At the r2SCAN+rVV10 level, the etch step (*Si)GeF3 + HF(g) → *SiH + GeF4(g) (HF breaking the last Ge-Si back bond; once the site has reacted with 2 F2) on (100) surface of Si₀.₅Ge₀.₅ in the 2×1 reconstruction with one F at each end of every dimer (at the Ge that starts bonded to F at 1.70, F at 1.76, F at 1.76, F at 2.27 and Si at 2.37 Å, whose 2.37 Å bond breaks, 1.22 nm² cell) (remark: this method missed its lab check on barriers; may include the relief of strain in an etched pit; one random arrangement of the alloy; other bonds change too) shows a transition-state energy relative to the adsorbed products of 1.77 eV.
At the DFT-r2SCAN level, Se on As's site next to a vacancy of As in zinc-blende GaAs in F-43m (in the lowest form on its migration path) (remark: a rival form or path lies close; this method missed its lab check) shows a trace of the relaxation volume tensor for q = -2, EF at the VBM of -6.9 Å^3 and a relaxation volume in charge state -2 with the Fermi level at the conduction band minimum of -42.3 Å^3.